Calculated properties

Ti6BaO12 (space group P-1, No. 2)
functional: r2SCAN+U
Pugh's ductility index (B/G): 3.63
longitudinal wave velocity: 6.20 km s⁻¹
speed of sound (transverse waves): 2.79 km s⁻¹
mean acoustic wave velocity: 3.14 km s⁻¹
Debye temperature: 407 K
κph,min: 1.2 W m-1 K-1

Sr3Ga4Sn2 (space group C2/m)
functional: r2SCAN
remark: metallic, and in good metals electrons carry most of the heat
Pugh's ductility index (B/G): 1.29
longitudinal wave velocity: 4.20 km s⁻¹
speed of sound (transverse waves): 2.60 km s⁻¹
mean acoustic wave velocity: 2.86 km s⁻¹
Debye temperature: 282 K
κph,min: 0.57 W m-1 K-1

C14H18 (space group P21/c)
functional: r2SCAN+rVV10
Pugh's ductility index (B/G): 1.89
longitudinal wave velocity: 4.05 km s⁻¹
speed of sound (transverse waves): 2.25 km s⁻¹
mean acoustic wave velocity: 2.51 km s⁻¹
Debye temperature: 373 K
κph,min: 1.2 W m-1 K-1

Ir3MnLa2 (space group R-3m, No. 166)
functional: r2SCAN
remark: metallic, and in good metals electrons carry most of the heat
Pugh's ductility index (B/G): 3.13
longitudinal wave velocity: 3.95 km s⁻¹
speed of sound (transverse waves): 1.87 km s⁻¹
mean acoustic wave velocity: 2.10 km s⁻¹
Debye temperature: 234 K
κph,min: 0.60 W m-1 K-1